| Crystal | Space group | Case | Functional | Remark | Result |
|---|---|---|---|---|---|
| (110)-oriented BaCa3Se4 surface | #123 | slab thickness = 9.2 Å | r2SCAN | - | electron affinity (EA) 2.1 eV |
| HfZr6N7 | #12 | neutral Hf on the Zr site (site 3 of 3), 28-atom supercell | r2SCAN | - | electronic density of states near the Fermi level (within about 0.4 eV) 0.305 states/eV per atom |
| FrCdCl3 | #221 | Li substitutional on Cd, on 1 of 8 sublattice sites | HSE06 | doubtful | net spin magnetic moment per cell 1 μB |
| Cs2AgPbCl6 | I4/mmm | neutral Pb vacancy, 40-atom cell | PBEsol | - | electronic density of states near the Fermi level (within about 0.4 eV) 0.194 states/eV per atom |
| TiPdCuIn | #216 | neutral Ti on the Cu site, 32-atom host supercell, chemical potentials taken from the elemental phases | HSE06 | doubtful: it includes the strain energy of another functional's geometry | formation energy E_f 0.5 eV |
| (001)-oriented NiNbO4 surface | #12 | slab thickness = 6.1 Å | HSE06 | - | electron affinity (EA) 6.7 eV |
| Ag4Cu | P4/nmm | (100) surface, 11.4 Å film | r2SCAN | - | specific surface energy 1.1 J/m² |
| Na2TiTeO6 | #146 | - | r2SCAN | - | unit-cell parameter a 5.224 Å; cell parameter along the c axis 15.69 Å |
| MgCd4SeTe4 | #8 | S substitutional on Te (site 3 of 4), on 1 of 12 sublattice sites | HSE06 | doubtful: it includes the strain energy of another functional's geometry | substitution energy -0.6 eV |
| ZrTa2 | #227 | neutral Ta-site vacancy, 24-atom supercell | r2SCAN | - | electronic density of states near the Fermi level (within about 0.4 eV) 1.335 states/eV per atom |
| Ca2Pd3Bi | #166 | - | PBEsol | - | C33 149.8 GPa; C44 24.56 GPa; ν_H 0.331 |
| Pt3Al | #140 | - | HISS | - | electronic density of states near the Fermi level (within about 0.4 eV) 0.370 states/eV per atom |
| TiSn2Pt2Se10 | #12 | - | r²SCAN+D3(BJ) | - | atomic volume 24 Å3/atom |
| Hf2MoPt | #225 | Ag substitutional on Pt, on 1 of 8 sublattice sites | LAK | - | electronic density of states near the Fermi level (within about 0.4 eV) 0.395 states/eV per atom |
| CdHg3SeTe3 | #38 | In substitutional on Hg (next to 1 Se and 3 Te), on 1 of 12 sublattice sites | HSE06 | doubtful: it includes the strain energy of another functional's geometry | substitution energy 0.1 eV |
| Zr2Ti4NbN7 | #166 | - | MN15-L | - | electronic density of states near the Fermi level (within about 0.4 eV) 0.367 states/eV per atom |
| (11-20)-oriented LaYGa2Al2 surface | #164 | slab thickness = 8.6 Å | LDA | doubtful: it includes the strain energy of another functional's geometry | specific surface energy 1.4 J/m² |
| V12Ga3Sn | #47 | neutral vanadium-site vacancy (site 4 of 5), 32-atom host supercell, chemical potentials taken from the elemental phases | r2SCAN | - | formation energy E_f 1.9 eV |
| Fe3PtNi4 | #166 | neutral Fe-site vacancy, 32-atom host supercell, chemical potentials taken from the elemental phases | HSE06 | doubtful: it includes the strain energy of another functional's geometry | formation energy E_f 0.9 eV |
| Ca3LaAu4 | Im-3m | neutral Au vacancy, 32-atom cell | r²SCAN+SOC | - | electronic density of states near the Fermi level (within about 0.4 eV) 0.617 states/eV per atom |
| (100)-oriented Tl2HgGeTe4 surface | #121 | slab thickness = 12.5 Å | r2SCAN | - | electron affinity (EA) 4.6 eV |
| (010)-oriented VNiGe surface | #11 | slab thickness = 4.0 Å | r2SCAN | - | electronic density of states near the Fermi level (within about 0.2 eV) 0.746 states/eV per atom |
| TaSi | #62 | - | PBEsol | - | electronic density of states near the Fermi level (within about 0.4 eV) 0.532 states/eV per atom |
| Ca2YCu2 | #127 | - | r2SCAN | - | unit-cell parameter a 7.466 Å; cell parameter along the c axis 4.491 Å |
| Na3Ba3SbBi2 | P31m | Lu substituting for Ba, 1 in 9 | r²SCAN+rVV10 | - | substitution energy 2.0 eV |
| Hf4S3Se3Te2 | #8 | As substitutional on Se (site 2 of 3), on 1 of 6 sublattice sites | r²SCAN+D3(BJ) | - | electronic density of states near the Fermi level (within about 0.4 eV) 0.147 states/eV per atom |
| Ir4Ni4Pd | I4/mmm | - | r2SCAN | - | theoretical density 15.92 g/cc; mean nearest-neighbour (NN) spacing 2.563 Å; unit-cell parameter a 7.836 Å; cell parameter along the c axis 3.771 Å; mean Ni–neighbor distance (12 nearest neighbors) 2.615 Å; mean Pd–neighbor distance (12 nearest neighbors) 2.666 Å |
| Pd3Cd | Pm-3m | - | PBEsol | - | electronic density of states near the Fermi level (within about 0.4 eV) 0.863 states/eV per atom |
| Co2Se2BrCl | #2 | - | HSE06 | doubtful: it includes the strain energy of another functional's geometry | enthalpy of mixing ΔH_mix from the C2/m end members CoSeBr and CoSeCl 0.428 meV/atom |
| Ta3Al | #223 | Zr substitutional on Ta, on 1 of 24 sublattice sites | r2SCAN | - | electronic density of states near the Fermi level (within about 0.4 eV) 1.120 states/eV per atom |
| CoGaGe | #129 | - | PBEsol | - | electronic density of states near the Fermi level (within about 0.2 eV) 0.416 states/eV per atom; spin polarization near E_F 21.93 %; largest local spin magnetic moment μ_spin 0.500 μB |
| Rb2CaMgSb2 | #115 | neutral Ca-site vacancy, 24-atom supercell | r²SCAN+D3(BJ)-ATM | - | net spin magnetic moment per cell 2 μB; largest local spin magnetic moment μ_spin 0.275 μB |